Simulation summary

[harmonic transition-state theory on optB88-vdW//rev-vdW-DF2] cleavage of fluorine from surface-bound Al(C2H5)2F, with Al(C2H5)2 and F both staying adsorbed, on Al3Ta(110) terminated by aluminum (remark: the same calculation in rev-vdW-DF2 missed its lab check on barriers): decadic logarithm of the forward rate coefficient in s⁻¹ at 200 °C = 5.7, decadic logarithm of the forward rate coefficient in s⁻¹ at 300 °C = 7.0, decadic logarithm of the forward rate coefficient in s⁻¹ at 400 °C = 7.9, log₁₀(k_−1/s⁻¹), reverse step, per site with θ = 1 for each reacting adsorbate, T = 300 °C = 11.5, log10 γ at 300 °C, γ = reaction probability per gas-surface collision = 0.0
[r2SCAN meta-GGA] amorphous InGaZnO4 (a-InGaZnO4), Zn atom (neighbours O at 1.86, 1.87, 2.13 and 2.16 Å; nearest metal In at 2.87 Å; 2.88 Å from the defect) at an O vacancy holding two H (charge +1; as two H on metals; the missing O was bonded to 1 Ga and 2 Zn; nearest metals Zn at 1.7 Å, Zn at 2.6 Å, Ga at 3.5 Å, Zn at 3.5 Å and Zn at 3.5 Å) (remark: a learned potential made the glass; the isotropic part lacks core polarization; this form is never the stable one in HSE06): A_iso(⁶⁷Zn) = -4.4 MHz, smallest-magnitude principal value of the ⁶⁷Zn hyperfine tensor = -3.7 MHz, ⁶⁷Zn HFC tensor principal value of intermediate magnitude = -4.2 MHz, largest-magnitude ⁶⁷Zn A-tensor principal component = -5.5 MHz
[rev-vdW-DF2//r²SCAN+rVV10] clean (0001) facet of Ru, reaction MoCl5 → MoCl5* (between the inhibitors) at a full inhibitor layer of ethanol (bound by EtOH → C2H5O* + ½ H2; 5.7 per nm²), 1.57 nm² supercell (remark: not checked against measurements; the adsorbed precursor is ionized, so this holds only at about one per cell; the inhibitors move aside, over an unknown barrier; the top may be a constrained point on the way into the layer): transition-state energy relative to the adsorbed state = 0.33 eV
[HSE06 on r²SCAN geometries] amorphous oxide of In and Zn in the atomic ratio 1:1, Zn atom (bonded to 4 O at 1.93 to 1.98 Å) (the lower in coupling of 2 such), melt-quench model no. 3, without defects (remark: such values missed their lab check; a learned potential made the glass): ⁶⁷Zn quadrupolar coupling constant C_Q = 19.4 MHz
[r²SCAN on r²SCAN+rVV10 geometries] La on the Hf sublattice at the 180° domain boundary on (010) in polar orthorhombic HfO2 (Pca2_1, No. 29), with the tetragonal pattern reversed and the polar layers in register, which is locally Pbca, charge -1, defect at (0, 0, 0) of the non-polar parent's cell, one defect per 53 Å² of wall, wall moving with oxygen staying in its cation tetrahedron (remark: not checked against measurements; uncorrected for its images' field, which can attract the wall): barrier to the wall stepping through the defect in the more favorable direction = 1.918 eV, ΔE‡ of the domain-wall step through the defect, harder direction = 2.003 eV, overall activation energy for the domain wall to cross the defect, easier direction = 2.261 eV, ΔE_barrier for the DW to pass the defect, overall, harder direction = 2.334 eV
[HSE06 hybrid DFT] H_i near the SiO2/Si0.5Ge0.5(001) interface, Si0.5Ge0.5 coherently strained to Si, 0.4 Å into the amorphous SiO2 from interface 1, bonded to 1 Si at charge +1, bonded to 1 Si at charge -1, Fermi level at the VBM of Si0.5Ge0.5, against H2 molecules (remark: one site in one model; includes a wider rearrangement of the stack; not checked against measurements): E_form(q = -1) = 1.09 eV
[HSE06 + one-dimensional multiphonon theory] Si-I, titanium substitutional, net magnetization 0 μB (q = 0), 1 μB (q = -1) (remark: from an extrapolated curve; other routes probably dominate; such values missed their lab check badly, and real capture can be far faster): σn(T = 300 K) for direct multiphonon capture of an electron at a defect of charge 0 = 2.1e-17 cm², σn(T = 150 K) for direct multiphonon capture of an electron at a defect of charge 0 = 7.9e-18 cm², σn(T = 450 K) for direct multiphonon capture of an electron at a defect of charge 0 = 4.4e-17 cm², electron capture coefficient Cn at 300 K by direct multiphonon capture, initial charge state 0 = 4.3e-10 cm³/s, activation energy of the electron capture cross-section near 300 K, charge state 0 = 0.05 eV
[scalar-relativistic LDA] Ti–In pair (neutral atoms, isolated), lowest-energy state found, with respect to the isolated atoms (remark: not checked against measurements): interaction energy at a separation of 0.25 Å = 10993.6 eV, interaction energy at a separation of 0.3 Å = 7144.8 eV, interaction energy at a separation of 0.35 Å = 4807.5 eV, interaction energy at a separation of 0.4 Å = 3363.9 eV, interaction energy at a separation of 0.45 Å = 2429.4 eV, interaction energy at a separation of 0.5 Å = 1805.3 eV
[HSE06-D3(BJ)//r²SCAN+rVV10] (101) surface of α-cristobalite SiO2 with 4.9 Q³ silanols per nm², reaction O-GaMe2* + NH2 → O-GaMe(CH2)* + NH3 (hydrogen abstraction by a radical; following O-H* + GaMe3 → O-GaMe2* + CH4; the grafted Ga is bonded to one O and one OH of the surface), 1.63 nm² supercell (remark: not checked against measurements; a lower path may exist; depends by tenths of an eV on whether the radical is hydrogen-bonded; depends on whether the radical takes a hydrogen bond): barrier height ΔE‡ referenced to the adsorbed reactant state = 0.68 eV, ΔETS (vs. separated reactants) = 0.15 eV, transition-state energy relative to the adsorbed products = 1.11 eV, overall energy barrier including desorption (largest rise from any state to a subsequent one) = 0.68 eV
[BEEF-vdW + harmonic transition-state theory on rescaled rev-vdW-DF2 geometries and vibrations] outward B diffusion at Al-terminated θ-CuAl2(001), boron at 1.4 atoms per nm², moving from its lowest energy minimum at depths of 2.15 to 4.3 Å to its lowest at depths up to 2.15 Å (remark: not checked against measurements): decimal logarithm of the rate constant k in reciprocal seconds at 200 °C = 7.1, decimal logarithm of the rate constant k in reciprocal seconds at 300 °C = 8.2, decimal logarithm of the rate constant k in reciprocal seconds at 400 °C = 8.9
[ωB97M-V/C-PCM//B3LYP-D4 with no outer waters] solution-phase equilibrium C5H7O2⁻ + [Cd(H2O)7]²⁺ ⇌ [Cd(C5H7O2)(H2O)5]⁺ + 2 H2O (solvent: water), ligand, in any protonation state: acetylacetonate (remark: the same calculation in ωB97M-V/SMD missed its lab check): decadic logarithm of the complexation constant at 25 °C = 14.4
[rev-vdW-DF2] Al(Me-amd)(CH3) adsorbed on Co(0001), Me-amd: N,N'-dimethylacetamidinate: d_min(Al–Co), adsorbate Al to surface Co = 2.32 Å, d_min(N–Co), adsorbate N to surface Co = 2.28 Å, length of the longest Al-C bond within the adsorbed species = 2.42 Å, intra-adsorbate Al–N bond length = 2.02 Å, length of the longest C-N bond within the adsorbed species = 1.46 Å, length of the C–C bond in the adsorbed state = 1.49 Å
[r2SCAN meta-GGA] amorphous indium gallium zinc oxide with an atomic ratio of In:Ga:Zn = 1:1:2, In atom (bonded to 5 O; 3.45 Å from the defect) at interstitial H (charge -1; as H on metal; nearest metals Ga at 1.6 Å, Zn at 1.9 Å, Zn at 2.3 Å, In at 3.0 Å and Zn at 3.2 Å) (remark: such values missed their lab check, which had only other elements; a learned potential made the glass; usually not the lowest form at this charge; includes a lasting rearrangement of the glass): ¹¹⁵In NMR quadrupolar coupling parameter C_Q = 201 MHz, asymmetry ηQ of the quadrupole coupling tensor = 0.61
[transition-state theory on r²SCAN+rVV10] clean (110) facet of Mo, reaction Si(nPr)(OMe)3 → SiC5H13O2* + CH2O* + H* (in which further bonds part too; Si(nPr)(OMe)3 = trimethoxy(propyl)silane), surface cell area 1.12 nm², p = 10 Pa (remark: this method missed its lab check on sticking probabilities; with estimated vibrations): log10 of the reaction probability per impingement at T = 250 °C = 0.0
[ωB97M-V//r²SCAN+rVV10] a-Si3N4 with 4.3 NH2/nm² and 4.3 NH/nm², reaction [C2H3O2]* + Hf(OiPr)4 → OiPr* + [C2H3O2]Hf(OiPr)3 (Hf(OiPr)4 = tetraisopropoxohafnium) at a full inhibitor layer of acetic acid (bound by AcOH + NH2* → C2H3O2* + NH3; 4.3 per nm²), less one molecule per cell,, 1.16 nm² supercell (remark: not checked against measurements; from a constrained structure, not a true saddle; its edge-sharing tetrahedra may be unusually reactive; one patch of a glass that a learned potential made; the slab has a lower form): saddle-point energy relative to the isolated reactants = 0.42 eV
[rev-vdW-DF2//r²SCAN+rVV10] fluorinated β-Ga2O3(010), with 11.6 F per nm², ligand transfer F* + Al(CH3)3 → CH3* + AlF(CH3)2, which hands CH3 to a top Ga atom (originally bonded to 3 F and 2 O; already with 2 CH3 in place of as many F; already 2.8 Å from its original site), 1.37 nm² cell (remark: r2SCAN+rVV10 missed its lab check on barriers; a barrierless path may exist; a higher saddle may lie on the way; a lower path may exist; a surface atom is also pulled from its site; the surface is metastable, as it has a lower form): intrinsic barrier from the adsorbed state = 0.93 eV, ΔETS (relative to the separated reactants) = -0.23 eV, ETS − E_products(ads) = 1.01 eV